Calculated properties

When a surface Zn atom (bonded to O and 2 F, and to O of the adsorbate; 0.9 Å below the adsorbate-free surface's top heavy atom) beside intact adsorbed MeOH on fluorinated wurtzite ZnO(10-10), with 11.9 F per nm² (coverage 0.75 per nm²) is calculated with HSE06 ΔSCF on r2SCAN+rVV10 geometries (remark: its lab check passed, but had no case like this; the surface is metastable, as it has a lower form), the core-level Zn 2p3/2 binding-energy shift (relative to the substrate's own line) is -0.04 eV.